Simulation summary

compound	symmetry	functional	remark	result
rhombohedral MgPSe3(0001) deposited on hexagonal MoSe2(0001)	-	r²SCAN+rVV10 with HSE06 band edges	-	valence offset (film less substrate) -1.36 eV; conduction offset (film less substrate) 0.245 eV
cubic Si(110) deposited on rhombohedral Y6WO12(01-12), lattice match 2	-	r²SCAN+rVV10 with HSE06 band edges	-	valence offset (film less substrate) 2.45 eV; conduction offset (film less substrate) -0.856 eV
In0.1875Ga0.8125As0.3125Sb0.6875/In0.4375Al0.5625As0.625Sb0.375 heterojunction, (001) orientation, at the in-plane lattice constant of InAs	-	HSE06 + spin-orbit coupling	-	electron barrier from the first layer into the second 0.297 eV; hole barrier from the first layer into the second 0.418 eV; theoretical first layer's gap 0.340 eV; theoretical second layer's gap 1.06 eV
GaAsSb (Sb fraction 0.9375)/InAlAs (In fraction 0.75) heterojunction, (001) orientation, at the in-plane lattice constant of InP	-	HSE06 + spin-orbit coupling	-	electron barrier from the first layer into the second -0.668 eV; hole barrier from the first layer into the second 0.858 eV; theoretical first layer's gap 0.688 eV; theoretical second layer's gap 0.878 eV
RuO2 on Ge(001)	-	r2SCAN	-	interface energy -1.10 J/m²
Hf3Ta2C4	#164	r2SCAN	-	volume 13 Å³/atom
TaN(10-10) (P-6m2) on a cubic Al(111) substrate	-	r²SCAN+rVV10	-	work of separation 1.75 J/m²; shortest distance across 1.90 Å; contact potential 1.37 eV
Pt3Ir gate electrode on SiO2	-	r²SCAN with HSE06 band edges	a learned potential made the glass; doubtful	hole barrier 4.09 eV